Calculations on an O atom (bonded to 3 In and 1 Zn; 3.24 Å from the defect) at interstitial H (charge -1; as a hydroxyl; nearest metals Zn at 2.4 Å, Zn at 2.5 Å, Zn at 2.7 Å, In at 3.2 Å and Ga at 3.3 Å) in low-density non-crystalline InGaZnO4 (mass density 5.53 g/cm³) with r2SCAN meta-GGA (remark: not checked against measurements; a learned potential made the glass; it may ionize in a larger cell; metals trap two of the electrons, and in HSE06 such forms are almost never as stable as charge +1; includes a lasting rearrangement of the glass; without the cell's charged background, about 0.2 eV higher per unit of positive charge; with the core hole its sign may differ) yield a ΔE_B(O 1s, initial state) with respect to the pristine-film O average of 0.36 eV and a change in the atom's initial-state O 1s binding energy on introducing the defect of 0.09 eV.

Calculations on the etch step (*O)3Ge(OH) + HCl(g) → (*O)3GeCl + H2O(g) (HCl replacing OH; Ge in place of the reacting Si atom) on (101) surface of α-cristobalite SiO2 with a single-silanol density of 4.9 nm⁻² (1.63 nm² supercell) with transition-state theory on RPBE//r2SCAN+rVV10 (remark: r2SCAN+rVV10 missed its lab check on barriers) yield a log10 of the rate of passage through the TS in s⁻¹ per free site from the gas-phase reactant at 1 Torr and 25 °C of -9.3, a log10 of the rate of passage through the TS in s⁻¹ per free site from the gas-phase reactant at 1 Torr and 250 °C of -4.4 and a log10 of the rate of passage through the TS in s⁻¹ per free site from the gas-phase reactant at 1 Torr and 600 °C of -1.8.